PBEsol + Landauer transport predicts that the CsCl-type RuAl(110) / C11b WSi2(110) junction (listed from the bottom up, matched at 11:8 surface cells, strained by up to 2.1%, each crystal's close-packed rows turned from the last one's by 13°) (remark: the same calculation in r2SCAN missed its lab check on sharp joins of pure metals; an idealized interface; sensitive to the cell, as the crystal has few channels) has a Sharvin-corrected specific resistance of 9.28 fΩ m², an avg. electron reflectance as seen from the bottom RuAl side of 94.5 %, a mean interface reflection probability for electrons from the upper WSi2 of 44.3 % and a Landauer conductance per unit cross-sectional area of 0.07476 ×10¹⁵ S/m².
r2SCAN+rVV10 gives the reaction MoCl5 → MoCl5* (between the inhibitors) at a full inhibitor layer of butanal (bound by butanal → C4H7O* + ½ H2; 5.9 per nm²), less one molecule per cell, on Mo (110), bare (1.54 nm² cell) (remark: not checked against measurements; the inhibitors move aside, over an unknown barrier; the top may be a constrained point on the way into the layer) a TS energy relative to separated reactants of -1.39 eV.
ωB97M-V//ωB97X-D3(BJ) gives the gas-phase dissociative ionization e⁻ + Hf(OMe)2 → Hf(OMe)⁺ + OCH3 + 2 e⁻ (remark: not checked against measurements) a 0 K thermochemical limit for the reaction of 11.23 eV.
DFT (LDA) predicts that the perovskite compound KNbO3 ((001) film at 0% biaxial strain, space group R3m, pseudocubic axes a ≤ b, single domain at 0 K and fixed strain) (remark: the same calculation in r2SCAN+rVV10 missed its lab check; the cell is polar, so this may be a frozen ferroelectric's response) has a min. principal dielectric constant (static) of 52.0, a principal static dielectric constant ε_2 (ε_1 ≤ ε_2 ≤ ε_3) of 91.4 and a maximum static dielectric eigenvalue ε_max of 93.4.
DFT-r2SCAN gives Pca2₁ ZrO2 with 3.12% Sr on cation sites, compensated by vacancies on 1.56% of O sites ((001) film at -3% biaxial strain, one quasi-random Zr31SrO63 cell, single domain, axis 1 the long one and 3 along the polarization as counted from fluorite) (remark: not checked against measurements; functionals disagree widely) a piezoelectric strain coefficient d33,f of a clamped thin film, normal to the film plane of -1.14 pm/V.
ωB97M-V//ωB97X-D3(BJ) gives gaseous Ta(NtBu)Br2 (name: dibromo(tert-butylimido)tantalum) (remark: not checked against measurements; a ground state's spin is unsure; spin-contaminated) an adiabatic electron affinity E_ea of 1.56 eV and a negative-ion vertical detachment energy of 1.62 eV.
LC-ωPBE-D3(BJ)/SMD//B3LYP-D4 with no outer waters gives the formation of [Si(C4H4O5)(OH)3]⁻ and H2O from [SiO(OH)3]⁻ and C4H6O5 in aqueous media (ligand, in any protonation state: L-malate) (remark: not checked against measurements, and ωB97M-V/SMD's mean absolute error on binding constants is 8.1 log units) a log K_eq at 25 °C of 10.6.
DFT-r2SCAN predicts that a Ga atom (neighbours O at 1.78, 1.85, 1.89, 1.91 and 2.32 Å; nearest metal Ga at 2.92 Å; 4.92 Å from the defect) at an O vacancy (charge +1; the missing O was bonded to 3 Ga; nearest metals Ga at 1.9 Å, Ga at 2.4 Å, Ga at 3.0 Å, Ga at 3.2 Å and Ga at 3.7 Å) in am-Ga2O3 (remark: a learned potential made the glass; this form is never the stable one in HSE06) has an integrated s spin density within the atom's PAW sphere of 0.001 electrons, an atomic p spin population (PAW sphere) of 0.001 electrons and a d-orbital spin population in the atom's PAW sphere of 0.001 electrons.
RPBE//rev-vdW-DF2 predicts that CH3C(C)CH(a) → CH3CC(a) + CH(a) at the Si-terminated Mo3Si(110) surface has an activation energy from the adsorbed reactant of 1.60 eV.
DFT-r2SCAN predicts that Cl on O's site in α-quartz GeO2 in P3121 (remark: this charge state isn't settled) has a nearest-neighbor Cl-Ge distance (charge state +1) of 2.12 Å, an off-center distance of the Cl dopant, charge state +1 of 0.35 Å, a nearest-neighbor Cl-Ge distance (charge state 0) of 2.15 Å, an off-center distance of the Cl dopant, charge state 0 of 0.85 Å, a nearest-neighbor Cl-Ge distance (charge state -1) of 2.35 Å and an off-center distance of the Cl dopant, charge state -1 of 1.50 Å.
DFT-r2SCAN gives a freestanding 1.05 nm (110) film of cubic rhodium aluminide (RhAl) in Pm-3m (5 atomic layers, with 8 N atoms/nm² adsorbed in an ordered layer on the top face, 300 K, current along [001], by projection on atomic spheres) (remark: magnetic here, unlike the bulk, perhaps spuriously; functionals differ widely on its moments; the adsorbed layer is unstable against desorbing as molecules) a fraction of the ballistic conductance carried by the adsorbed N atoms of 8.2 %, a relative contribution of atomic layer 1 from the top (aluminum and rhodium) to the ballistic conductance of 23.6 %, a relative contribution of atomic layer 2 from the top (aluminum and rhodium) to the ballistic conductance of 13.5 %, a relative contribution of atomic layer 3 from the top (aluminum and rhodium) to the ballistic conductance of 11.4 %, a relative contribution of atomic layer 4 from the top (aluminum and rhodium) to the ballistic conductance of 15.7 % and a relative contribution of atomic layer 5 from the top (aluminum and rhodium) to the ballistic conductance of 27.6 %.
r2SCAN+rVV10 predicts that the etch step (*CH2)(*O)2SiF + HCl(g) → (*CH2)(*O)SiClF + *OH (HCl breaking the Si-O back bond; CH2 in place of one of the site's O neighbours) on OH-terminated SiO2(101) (α-cristobalite, single silanols, 4.9 OH nm⁻²) (1.63 nm² cell) (remark: charges from the smooth valence density) has a Bader effective charge of the reacting O atom at the reaction's saddle point of -1.53 e, a Bader effective charge of the reacting Si atom at the reaction's saddle point of 3.06 e, a Bader effective charge of the reacting Cl atom at the reaction's saddle point of -0.73 e and a Bader effective charge of the reacting H atom at the reaction's saddle point of 0.68 e.
PBE0-D3(BJ)//ωB97X-D3(BJ) predicts that H atom loss from gaseous CH2FCH2F to form CH2FCHF (parent molecule: 1,2-difluoroethane) (remark: not checked against measurements) has an energy required to break the bond at T = 0 K of 4.02 eV.
r2SCAN+rVV10 gives wurtzite GaN with 16.7% Mg and 16.7% Ti on the cation sublattice (stress-free, one quasi-random Ga32Mg8Ti8N48 cell) a mean in-plane Born effective charge of N (plane normal to c) of -2.72 e and a mean Z*_33 of N (3 ∥ c) of -2.87 e.
LAK on r2SCAN geometries gives GaAs (space group F-43m) doped with O to 1.4×10²¹ cm⁻³ (6.25% substitution of As) (periodic array of neutral dopants, at the undoped r2SCAN lattice, no spin-orbit coupling) (remark: not checked against measurements; its carriers are neither clearly free nor bound) an energy separation of the L valley from the lowest conduction band minimum in the undoped crystal of 0.276 eV.
CCSD(T)//ωB97X-D3(BJ) predicts that the EI fragmentation Co(CO)(NO)(OH2) + e⁻ → [NO]⁺ + Co(CO)(OH2) + 2e⁻ (gas phase) (remark: not checked against measurements; some of this molecule's thresholds have a large triples correction; spin-contaminated) has a 0 K thermochemical limit for the reaction of 10.90 eV.
transition-state theory on r2SCAN+rVV10 gives the reaction Mo(CO)6 → Mo(CO)5* + CO* at a full inhibitor layer of trimethylamine (bound by NMe3 → C3H8N* + ½ H2; 3.4 per nm²) on bare W(110) (1.48 nm² cell, gas at 10 Pa) (remark: not checked against measurements; from a constrained structure, not a true saddle; other bonds change too; the inhibitors move aside, over an unknown barrier; the top may be a constrained point on the way into the layer; with estimated vibrations) an Arrhenius E_a of the reaction from the adsorbed state at 250 °C of 0.54 eV, a lg(A/s⁻¹) for the forward reaction of the adsorbed reactant, T = 250 °C of 10.4, a log10(k/s⁻¹) from the adsorbed state at 250 °C of 5.1, a log10(k_−1/s⁻¹) for the reverse step at 250 °C of -31.2 and a decadic logarithm of the reaction probability per incident molecule at 250 °C of -7.6.
r2SCAN+rVV10 predicts that the reaction Si-O + NH3 → Si-NH2 + H-O of one molecule with one Si-O bond in fluorosilicate glass (SiOF) with 7% F (modelled as Si36F8O68) (at one 1.62 Å bond picked as typical, with the attacked Si bonded to 4 O, and the leaving O to 2 Si at an angle of 142° to the bond) (remark: barely checked against measurements; the glass is a bond-switching model; other bonds change too; probably about 0.2 eV too low, to judge by coupled cluster on molecules; includes the molecule's move from another atom, where it may react more easily) has a reaction barrier measured from the molecule's most stable state beside the bond of 1.80 eV.
DFT-r2SCAN gives an O atom (bonded to 1 In and 2 Ga at 1.85 to 2.09 Å) in a-InGaZnO (In:Ga:Zn = 1:2:1) (defect-free, quenched sample 4) (remark: such values missed their lab check; a learned potential made the glass) a ¹⁷O NMR quadrupolar coupling parameter C_Q of 6.02 MHz and an electric-field-gradient (EFG) asymmetry η of 0.13.
DFT-HSE06 predicts that Na_i in orthorhombic HZO (HfZrO4) in Cmmm (remark: this charge state isn't settled) has a nearest-neighbor Na-O distance (charge state +1) of 2.03 Å and a nearest-neighbor Na-O distance (charge state -1) of 2.04 Å.
r2SCAN+rVV10 predicts that a Si atom (in Cl5Si2; bonded to 2 Cl and Si, and to N of the surface) of reacted Si2Cl6 (split into Cl5H2NSi2 (with NH2 from the slab, with no bond to the surface) and Cl (on Al)) on AlN(0001) with 0.75 ML NH2 and 0.25 ML NH3 together capping every top Al atom (coverage 1.00 per nm²) (remark: the slab has an unscreened polarization field; other products may be lower) has a shortest Si–Cl bond of 2.04 Å, a maximum bond distance r_max(Si–Cl) of 2.06 Å, a silicon–silicon bond length of 2.36 Å, a distance from adsorbate Si to the bonded surface N atom of 1.68 Å and a height relative to the topmost heavy atom of the surface before adsorption of 3.9 Å.
r2SCAN-D4//ωB97X-D3(BJ) gives gaseous Hf(MeCp)2Me⁻ (singlet, anion of: methylbis(methylcyclopentadienyl)hafnium) an E(triplet) − E(singlet) of 0.17 eV.
r2SCAN+rVV10 on r2SCAN geometries gives an excess Bi atom dissolved in fluorosilicate glass (SiOF) at 7% F (mean over cells' lowest sites) (remark: not checked against measurements; the glass is a bond-switching model; inside a band) a (+3/+2) CTL above the VBM of -0.07 eV.
DFT-PBEsol gives an Ag cluster of 6 atoms on the Si(111) surface, each top Si site bearing a single CH3 (lowest form found, unreacted with the surface) (remark: the same calculation in r2SCAN+rVV10 missed its lab check; the program warned about an electronic state) a ΔE for detaching one adatom to infinite separation on the surface of 2.45 eV.